compound; space group; method; Im ε_inter at ħω = 0.5 eV; Im ε_inter at ħω = 0.75 eV; Im ε_inter at ħω = 1 eV; Im ε_inter at ħω = 1.25 eV; Im ε_inter at ħω = 1.5 eV; Im ε_inter at ħω = 2 eV
BaMgGa2; P21/m; r²SCAN; 24; 26; 17; 19; 25; 16